r2SCAN+U run on O39 Sr16 Ti12 (space group P1) finished: elastic tensor component C24 = 0.1 GPa, elastic tensor component C25 = 0.1 GPa, elastic tensor component C26 = 0.1 GPa, elastic tensor component C34 = 0.2 GPa, elastic tensor component C35 = -0.1 GPa, elastic tensor component C36 = -0.2 GPa
r²SCAN run on Ag10 Ca1 Y1 (space group Pmmm) finished: interband part of Im ε(ω) at a photon energy of 0.5 eV = 67, interband part of Im ε(ω) at a photon energy of 0.75 eV = 41, interband part of Im ε(ω) at a photon energy of 1 eV = 27, interband part of Im ε(ω) at a photon energy of 1.25 eV = 19, interband part of Im ε(ω) at a photon energy of 1.5 eV = 13, interband part of Im ε(ω) at a photon energy of 2 eV = 6.1
r2SCAN+rVV10 run on C10H13ClN2O4 (space group P21) finished: number of electrons in occupied 2p states per C atom = 2.7, occupied C 2p band center relative to the valence band maximum = -4.61 eV, number of electrons in occupied 1s states per H atom = 0.6, occupied H 1s band center relative to the valence band maximum = -5.40 eV, number of electrons in occupied 2p states per O atom = 4.4, occupied O 2p band center relative to the valence band maximum = -3.35 eV
r2SCAN+rVV10 run on C12H6N4O2Zn (space group Pc) finished: zz component of the Zn electric-field-gradient tensor in its principal axis system = -3.53 ×10²¹ V/m², (Vxx − Vyy)/Vzz at the Zn site = 0.67, magnitude of the Zn quadrupole coupling constant = 10.4 MHz, Zn NQR frequency ν_NQR (highest line) = 2.91 MHz